## α-cristobalite SiO2(101) surface with 4.9 single silanol groups/nm², reaction Si-O-H* + AlMe3 → Si-O-AlMe2* + CH4 (next cycle's ligand exchange; following O-H* + SiCl4 → O-SiCl3* + HCl and then O-SiCl3* + H2O → O-SiCl2(OH)* + HCl and then O-SiCl2(OH)* + H2O → O-SiCl(OH)2* + HCl and then O-SiCl(OH)2* + H2O → O-Si(OH)3* + HCl; the grafted Si is bonded to one O of the surface), periodic cell with a 1.63 nm² cross section
transition-state theory on rev-vdW-DF2//r2SCAN+rVV10 results
remark: r2SCAN+rVV10 missed its lab check on barriers
log_10 k(100 °C) for barrier crossing by the adsorbed reactant (k in s⁻¹): 7.8
log_10 k(200 °C) for barrier crossing by the adsorbed reactant (k in s⁻¹): 8.9
log_10 k(300 °C) for barrier crossing by the adsorbed reactant (k in s⁻¹): 9.7
log_10 k(400 °C) for barrier crossing by the adsorbed reactant (k in s⁻¹): 10.2

## (0001) surface of β-Si3N4 covered with NH2 (6.0 nm⁻²) and NH (6.0 nm⁻²), reaction N-H* + Si(NCO)4 → N-Si(NCO)3* + HNCO (first ligand exchange), periodic cell with a 1.50 nm² cross section
transition-state theory on HSE06-D3(BJ)//r2SCAN+rVV10 with a ωB97M-V cluster correction results
remark: r2SCAN+rVV10 missed its lab check on barriers
log_10 k(100 °C) for barrier crossing by the adsorbed reactant (k in s⁻¹): 9.9
log_10 k(200 °C) for barrier crossing by the adsorbed reactant (k in s⁻¹): 10.5
log_10 k(300 °C) for barrier crossing by the adsorbed reactant (k in s⁻¹): 10.8
log_10 k(400 °C) for barrier crossing by the adsorbed reactant (k in s⁻¹): 11.1

## Si0.5Ge0.5(100):OH,H with OH bonded to each dimer Si and H to each dimer Ge, on alternate sides of the row, reaction O-H* + AlMe3 → O-AlMe2* + CH4 (first ligand exchange), 1.22 nm² slab cell
transition-state theory on r2SCAN+rVV10 results
remark: this method missed its lab check on barriers; one random arrangement of the alloy
base-10 logarithm of the rate constant (s⁻¹) at 100 °C, with the adsorbed state as the initial state: 6.9
base-10 logarithm of the rate constant (s⁻¹) at 200 °C, with the adsorbed state as the initial state: 8.3
base-10 logarithm of the rate constant (s⁻¹) at 300 °C, with the adsorbed state as the initial state: 9.1
base-10 logarithm of the rate constant (s⁻¹) at 400 °C, with the adsorbed state as the initial state: 9.8

## otherwise hydrogen-terminated Ge(110) surface, reaction Si2H5* + H* → SiH2* + SiH4(g) (elimination from an adsorbed fragment; the group's SiH3 leaves with the other site's H) at two bonded surface atoms (Ge-Si2H5 and Ge-H), 1.36 nm² slab cell
transition-state theory on r2SCAN+rVV10 results
remark: not checked against measurements
base-10 logarithm of the barrier-crossing rate constant in s⁻¹ at 300 °C: -5.3
base-10 logarithm of the barrier-crossing rate constant in s⁻¹ at 400 °C: -2.5
base-10 logarithm of the barrier-crossing rate constant in s⁻¹ at 500 °C: -0.4